Simulation summary

| crystal | case | functional | remark | thermochemical onset at 0 K [eV] |
|---|---|---|---|---|
| gas-phase ion-pair formation e⁻ + RhCp(CO)(py) → RhCp(py)⁻ (rearranged) + CO⁺ + e⁻ | py: pyridine | B2GP-PLYP-D3(BJ)//ωB97X-D3(BJ) | not checked against measurements | 15.11 |